{"compound": "an O vacancy near the interface of amorphous HfO2 on monolayer WS2", "system": "5.2 Å into the amorphous HfO2 from interface 1, at a site bonded to 4 Hf", "method": "HSE06+D3(BJ)", "remark": "one site in one model; one charge is only metastable; this method missed its lab check", "vertical level above valence band of monolayer WS2 (charge 0 to +1) [eV]": 1.06, "E(q = +1, geometry of q = 0) − E(q = +1, relaxed geometry) [eV]": 1.08, "mass-weighted distortion ΔQ (+1/0) [amu^½ Å]": 5.6}